DFT results

MgFe3C (Pm-3m) by vdW-DF-C09 → density of states within about 0.4 eV of the Fermi level 0.858 states/eV per atom, spin polarisation near the Fermi level -50.41 %, largest spin moment on one atom 1.381 μB
W2TiVO8 (P2/m), neutral O vacancy (next to 2 Ti and 1 W), 24-atom cell by GGA-PBEsol (remark: not the ground state) → density of states within about 0.4 eV of the Fermi level 0.550 states/eV per atom, spin polarisation near the Fermi level 2.19 %, net spin moment of the cell 1.857 μB, largest spin moment on one atom 1.279 μB